DFT results

With r2SCAN+U, we obtain for triclinic BaFe(BO3)2 (space group #2) a mean spins with what they induce (Fe) of 4 μB.
Calculations on rhombohedral CuNi2AsO6 (space group #146) with r2SCAN+U yield an elastic constant (C11) of 344 GPa, an elastic constant (C12) of 151 GPa, an elastic constant (C13) of 124 GPa, an elastic constant (C33) of 296 GPa, an elastic constant (C44) of 83.3 GPa and an elastic constant (C14) of 12.5 GPa.
Calculations on orthorhombic Y3IrIn (space group #69) with r²SCAN yield a plasma frequency of 2.28 eV, a rms Fermi velocity of 2.73 ×10⁵ m/s, a resistivity times mean free path of 28.2 ×10⁻¹⁶ Ω m², a lowest plasma frequency of 2.02 eV, a highest plasma frequency of 2.54 eV and a resistivity times mean free path along best axis of 23.0 ×10⁻¹⁶ Ω m².
With r²SCAN, we obtain for orthorhombic ZrVRu (space group #74) a quadrupole coupling size (V) of 2.13 MHz, a highest NQR line (V) of 0.448 MHz, a field gradient Vzz (Ru) of -9.14 ×10²¹ V/m², a field gradient's asymmetry (Ru) of 0.02, a quadrupole coupling size (Ru) of 102 MHz and a highest NQR line (Ru) of 30.5 MHz.
With r²SCAN, we obtain for trigonal TlInGeF6 (space group #156) an electrons per atom (filled shells, In 5p) of 0.4, a band centre from the valence band top (filled shells, In 5p) of -4.14 eV, an electrons per atom (filled shells, Ge 4s) of 0.5, a band centre from the valence band top (filled shells, Ge 4s) of -8.65 eV, an electrons per atom (filled shells, Ge 4p) of 0.7 and a band centre from the valence band top (filled shells, Ge 4p) of -5.95 eV.
With r²SCAN, we obtain for cubic ZrRuRhAl (space group #216) a shear modulus of 106 GPa, a Young's modulus of 272 GPa, a Poisson ratio of 0.28, a density of 8.69 g/cm³, a hydrostatic bulk modulus of 205 GPa and a universal anisotropy index of 0.05.
Calculations on rhombohedral AgUF6 (space group #148) with r2SCAN+U shifted to the HSE06 gap yield an onset of direct absorption at 1 per μm of 3.87 eV, a calculated onset above band gap of 0.08 eV, an onset of direct absorption at 10 per μm of 3.98 eV, a direct absorption at 589 nm of 0.00 per μm and an efficiency of an ideal solar cell 0.5 μm thick by direct absorption of 0.2 %.
Calculations on Mg2FeRh3 (space group P4/mmm) with r²SCAN yield a unscreened plasma energy of free electrons of 5.15 eV, a least unscreened plasma energy over polarisations of 2.88 eV, a lowest plasmon of 15.38 eV, a plasmonic quality −ε1/ε2 at 633 nm of 0.17, a sunlight absorbed by an opaque piece of 38 % and a daylight through a 10 nm film of 22 %.
With r²SCAN, we obtain for tetragonal Hf5FeRh4 (space group #123) a log moment slope with log volume of 2.49 and a hydrostatic bulk modulus of 173 GPa.
With r2SCAN + spin-orbit coupling, we obtain for triclinic Rb2SbCl3F2 (space group #2) a valence spin splitting of 0.00 meV, a valence spin splitting coefficient α of 0.00 eV Å, a conduction spin splitting of 0.00 meV and a conduction spin splitting coefficient α of 0.00 eV Å.
With r²SCAN, we obtain for trigonal HfNbGaC (space group #164) an elastic constant (C11) of 324 GPa, an elastic constant (C12) of 84.6 GPa, an elastic constant (C13) of 100 GPa, an elastic constant (C33) of 286 GPa, an elastic constant (C44) of 120 GPa and an elastic constant (C14) of 2.1 GPa.
With r2SCAN shifted to the HSE06 gap, we obtain for cubic Y4C3 (space group #220) a refractive index at long wavelengths of 3.53, an electronic permittivity of 12.5, a refractive index at 589 nm of 4.27, an onset of direct absorption at 1 per μm of 1.15 eV, a calculated onset above band gap of 0.01 eV and an onset of direct absorption at 10 per μm of 1.89 eV.
With r²SCAN, we obtain for tetragonal BaSr2CaRh (space group #123) a mean Bader basin volume (Ba) of 50.8 Å³, a mean Bader basin volume (Sr) of 29.2 Å³, a mean Bader basin volume (Ca) of 26.4 Å³ and a mean Bader basin volume (Rh) of 69.1 Å³.
Calculations on hexagonal FrZnBi (space group #187) with r2SCAN+rVV10 yield a states at the Fermi level of 0.021 per eV per atom.
With r2SCAN+rVV10, we obtain for orthorhombic chlorine (Cl) (space group #64) an elastic constant (C11) of 19.4 GPa, an elastic constant (C12) of 7.1 GPa, an elastic constant (C13) of 1.2 GPa, an elastic constant (C22) of 16.2 GPa, an elastic constant (C23) of 15.8 GPa and an elastic constant (C33) of 30.4 GPa.
With r2SCAN+rVV10, we obtain for hexagonal ordered Cs0.5Rb0.5GdTe2 (space group #187) a magnetic moment of 0.00 μB per atom.